Simulation summary

(2×1)-reconstructed Si(100) surface with each dimer atom capped by one F, surface Si atom (bonded to F and 3 Si, and to N of the adsorbate; 1.2 Å below the adsorbate-free surface's top heavy atom) beside intact adsorbed ZrCp(NMe2)3, 0.85 nm⁻² coverage; r2SCAN+rVV10 (remark: at best metastable, as a reacted form is lower); bond length Si-F 1.90 Å; shortest bond length Si-Si 2.39 Å; longest bond length Si-Si 2.50 Å; bond length Si-N (to the adsorbate) 1.86 Å